Simulation summary

When adsorbed Al(C2H5)3 on Al-terminated Al3Ti(110) carrying 10.0 pre-adsorbed Cl per nm² (surface cell area 1.4 nm²) is calculated with rev-vdW-DF2 (remark: the surface itself rearranges; the layer has a lower arrangement that the search missed; may include a further rebuilding of the surface), the longest Al-C bond length in the adsorbate is 1.99 Å and the largest C-C bond length inside the adsorbate is 1.54 Å.